With PBEsol+DMFT, we obtain for Mn5Fe4Ni (space group P4/mmm, tetragonal) a max. long-lived d moment (PM state) of 3.009 μ_B and a largest instantaneous d-electron local moment of 3.304 μ_B.

With PBEsol+DMFT, we obtain for WAgCoCu (space group F-43m, cubic) a max. long-lived d moment (PM state) of 0.626 μ_B, a largest instantaneous d-electron local moment of 1.542 μ_B and a quasiparticle mass renormalization of 1.582.

With PBEsol+DMFT, we obtain for Co2AuSn (space group P4/mmm, tetragonal) (+2% (100) biaxial strain) a max. long-lived d moment (PM state) of 0.702 μ_B, a largest instantaneous d-electron local moment of 1.523 μ_B and a quasiparticle mass renormalization of 2.167.

Calculations on barium cobalt niobate (space group P-3m1, trigonal) with PBEsol+DMFT yield a max. long-lived d moment (PM state) of 2.850 μ_B and a largest instantaneous d-electron local moment of 2.883 μ_B.